## Cu3Zn5 in #123
r2SCAN results
nearest neighbours (Cu–Zn): 2.53 Å

## ScMgCu2 in #225
r2SCAN results
nearest neighbours (Mg–Cu): 2.75 Å
nearest neighbours (Sc–Cu): 2.75 Å

## HoCoIn5 in P4/mmm
r2SCAN results
nearest neighbours (Co–In): 2.68 Å
nearest neighbours (Ho–In): 3.21 Å

## Ca2Y3Mg2 in #65
r2SCAN results
nearest neighbours (Y–Mg): 3.29 Å
nearest neighbours (Ca–Mg): 3.41 Å
nearest neighbours (Y–Y): 3.58 Å

## Lu2BiGaS6 in #11
r2SCAN+rVV10 results
nearest neighbours (Ga–S): 2.22 Å
nearest neighbours (Lu–S): 2.60 Å
nearest neighbours (Bi–S): 2.65 Å

## Na2UCl6 in P42/mnm
r2SCAN+U results
nearest neighbours (U–Cl): 2.64 Å
nearest neighbours (Na–Cl): 2.79 Å

## Ca2PF in #59
r2SCAN results
nearest neighbours (Ca–F): 2.31 Å
nearest neighbours (Ca–P): 2.88 Å

## BiZrS2 in C2/c
r2SCAN results
nearest neighbours (Zr–S): 2.57 Å
nearest neighbours (Bi–S): 2.88 Å

## La2CoSi in #160
r2SCAN+rVV10 results
nearest neighbours (Co–Si): 2.38 Å
nearest neighbours (La–Co): 2.96 Å
nearest neighbours (La–Si): 3.00 Å

## Y2Fe2RhIr2B4 in #69
r2SCAN results
nearest neighbours (Fe–B): 1.98 Å
nearest neighbours (Ir–B): 2.20 Å
nearest neighbours (Rh–B): 2.20 Å
nearest neighbours (Y–B): 2.83 Å

## RbTi3NbO9 in #31
r2SCAN results
nearest neighbours (Ti–O): 1.76 Å
nearest neighbours (Nb–O): 1.86 Å
nearest neighbours (Rb–O): 2.93 Å

## Sr3Ag3Al2 in #62
r2SCAN results
nearest neighbours (Ag–Al): 2.58 Å
nearest neighbours (Sr–Ag): 3.17 Å

## Mg2Zn15Ga2 in R-3m
r2SCAN results
nearest neighbours (Ga–Ga): 2.51 Å
nearest neighbours (Zn–Zn): 2.54 Å
nearest neighbours (Mg–Zn): 2.99 Å

## Sr2Ag3Al4Sn in #115
r2SCAN results
nearest neighbours (Ag–Al): 2.58 Å
nearest neighbours (Al–Sn): 2.77 Å
nearest neighbours (Sr–Al): 3.40 Å

## Ca2YTcO6 in #14
r2SCAN results
nearest neighbours (Tc–O): 1.95 Å
nearest neighbours (Y–O): 2.20 Å
nearest neighbours (Ca–O): 2.33 Å

## ScAg2Zn9 in #166
r2SCAN results
nearest neighbours (Zn–Zn): 2.50 Å
nearest neighbours (Ag–Zn): 2.85 Å
nearest neighbours (Sc–Zn): 2.93 Å

## ScMgPdPt in #216
r2SCAN results
nearest neighbours (Mg–Pd): 2.79 Å
nearest neighbours (Sc–Pd): 2.79 Å
nearest neighbours (Sc–Pt): 2.79 Å

## NaRa4Sb3O12 in Im-3m
r2SCAN results
nearest neighbours (Sb–O): 1.89 Å
nearest neighbours (Na–O): 2.32 Å
nearest neighbours (Ra–O): 2.98 Å

## CsNaU2O7 in #123
r2SCAN results
nearest neighbours (U–O): 1.88 Å
nearest neighbours (Na–O): 2.85 Å
nearest neighbours (Cs–O): 3.35 Å

## AgPd2Te4 in Fd-3m
r2SCAN+rVV10 results
nearest neighbours (Pd–Te): 2.71 Å
nearest neighbours (Ag–Te): 2.73 Å

## Nb2Cu3Zn in #194
r2SCAN results
nearest neighbours (Cu–Cu): 2.42 Å
nearest neighbours (Cu–Zn): 2.45 Å
nearest neighbours (Nb–Cu): 2.83 Å

## YbMg2FeH8 in #164
r2SCAN results
nearest neighbours (Fe–H): 1.56 Å
nearest neighbours (Mg–H): 1.90 Å
nearest neighbours (Yb–H): 2.43 Å

## Mg3Au5 in #123
r2SCAN results
nearest neighbours (Mg–Au): 2.77 Å

## RuBr3Cl in #63
r2SCAN+rVV10 results
nearest neighbours (Ru–Cl): 2.27 Å
nearest neighbours (Ru–Br): 2.40 Å